First-principles data

1. bare Si(100), with buckled dimers (p(2×2)), one impact of a neutral 12 eV H atom, incident along the normal, aimed at a point 0.1 Å from the middle of the widest gap between the top atoms, on a line that passes 2.00 Å from Si 1.4 Å below the top and 0.10 Å from Si 2.7 Å below the top, slab at 0 K, depths below the host's highest atom, negative above it: r²SCAN molecular dynamics (remark: one trajectory, not a mean) slab kinetic energy at 0.2 fs 0.00 eV, slab kinetic energy at 1.5 fs 0.00 eV, slab kinetic energy at 2.8 fs 0.00 eV, slab kinetic energy at 4.1 fs 0.00 eV, slab kinetic energy at 5.4 fs 0.02 eV, slab kinetic energy at 6.4 fs 0.56 eV
2. clean W(100), one impact of a neutral 8 eV He atom, normal incidence, impact parameters 0.77 Å to top-layer W and 1.23 Å to W at depth 1.5 Å, slab at 0 K, depth measured from the topmost host atom, positive inward: r²SCAN molecular dynamics (remark: one trajectory, not a mean) slab kinetic energy at 93.2 fs 0.08 eV
3. clean Pt(111), one impact of a neutral 4 eV Xe atom, impact at 45° to the surface normal on a slab at 0 K, incoming line at perpendicular distances of 1.31 and 1.61 Å from two uppermost Pt atoms, depth positive below the highest host atom and negative above: r²SCAN molecular dynamics (remark: one trajectory, not a mean) slab kinetic energy at 161 fs 0.45 eV, slab kinetic energy at 173 fs 0.53 eV, slab kinetic energy at 245 fs 0.42 eV, slab kinetic energy at 305 fs 0.43 eV, slab kinetic energy at 335 fs 0.63 eV, slab kinetic energy at 407 fs 0.69 eV
4. HfO$_{2}$($\bar{1}$11) (monoclinic, fluorinated, 18.3 F/nm²), one impact of a neutral 50 eV Ar atom, incident along the normal, aimed at a point 0.1 Å from the middle of the widest gap between the top atoms, on a line that passes 1.73 Å from F 1.0 Å above the top and 1.85 Å from F 0.3 Å above the top, slab at 0 K, depths below the host's highest atom, negative above it: r²SCAN molecular dynamics (remark: one trajectory, not a mean) slab kinetic energy at 111.7 fs 13.54 eV, slab kinetic energy at 153.7 fs 12.24 eV
5. 1L-MoS$_{2}$, one impact of a neutral 25 eV Ar atom, incident at 90° to the surface plane, undeflected path 1.44 Å from one S and 1.89 Å from a second, both in the topmost layer, target temperature 0 K, depth increasing inward from the highest host atom: r²SCAN molecular dynamics (remark: one trajectory, not a mean) slab kinetic energy at 77.1 fs 5.60 eV, slab kinetic energy at 155 fs 7.98 eV, slab kinetic energy at 187.5 fs 6.78 eV, slab kinetic energy at 199.2 fs 8.09 eV, slab kinetic energy at 221.5 fs 7.39 eV, slab kinetic energy at 261.7 fs 7.27 eV
6. rearranged form of amorphous SiO2 with F, one impact of a neutral 50 eV Ar atom, incident along the normal, aimed at a point 0.1 Å from the middle of the widest gap between the top atoms, on a line that passes 1.84 Å from F 0.5 Å below the top and 1.56 Å from O 1.2 Å below the top, slab at 0 K, depths below the host's highest atom, negative above it: r²SCAN molecular dynamics (remark: one trajectory, not a mean; a learned potential made the glass) slab kinetic energy at 0.8 fs 0.00 eV, slab kinetic energy at 5 fs 0.00 eV, slab kinetic energy at 9.2 fs 0.01 eV, slab kinetic energy at 13.5 fs 0.17 eV, slab kinetic energy at 17.9 fs 1.44 eV, slab kinetic energy at 22.5 fs 4.26 eV
7. clean Cu(111), one impact of a neutral 15 eV Ar atom, at normal incidence, aiming point 0.1 Å from the highest Cu atom, line of incidence 0.10 Å from surface Cu and 1.36 Å from Cu at a depth of 2.1 Å, substrate at 0 K, depths relative to the highest substrate atom, positive into the substrate: r²SCAN molecular dynamics (remark: one trajectory, not a mean) slab kinetic energy at 79.2 fs 6.15 eV, slab kinetic energy at 98 fs 5.92 eV, slab kinetic energy at 116.7 fs 4.71 eV, slab kinetic energy at 157 fs 3.46 eV
8. clean Mo(110), one impact of a neutral 25 eV H atom, at normal incidence, aiming point 0.1 Å from the highest Mo atom, line of incidence 0.10 Å from surface Mo and 1.47 Å from Mo at a depth of 2.1 Å, substrate at 0 K, depths relative to the highest substrate atom, positive into the substrate: r²SCAN molecular dynamics (remark: one trajectory, not a mean; leaves out the loss to the electrons, which may be larger) slab kinetic energy at 5.2 fs 1.02 eV, slab kinetic energy at 6.1 fs 1.00 eV, slab kinetic energy at 46.4 fs 0.27 eV
9. Si$_{3}$N$_{4}$ (amorphous, rearranged, with NH$_{2}$ and NH), one impact of a neutral 50 eV Ar atom, projectile launched perpendicular to the surface, aimed to miss nitrogen 4.2 Å deep by 1.12 Å and silicon 5.2 Å deep by 0.41 Å, 0 K substrate, depths taken from the highest host atom, negative above it: r²SCAN molecular dynamics (remark: one trajectory, not a mean; a learned potential made the glass) slab kinetic energy at 380.1 fs 8.32 eV, slab kinetic energy at 420.6 fs 7.17 eV
10. graphite cut parallel to the (0001) plane, one impact of a neutral 14 eV Ar atom, impact at 45° to the surface normal on a slab at 0 K, incoming line at perpendicular distances of 2.00 and 1.01 Å from two uppermost C atoms, depth positive below the highest host atom and negative above: r²SCAN molecular dynamics (remark: one trajectory, not a mean) slab kinetic energy at 1.3 fs 0.00 eV, slab kinetic energy at 9.2 fs 0.00 eV, slab kinetic energy at 17.2 fs 0.02 eV, slab kinetic energy at 25.3 fs 0.11 eV, slab kinetic energy at 34.4 fs 0.87 eV, slab kinetic energy at 38.6 fs 1.86 eV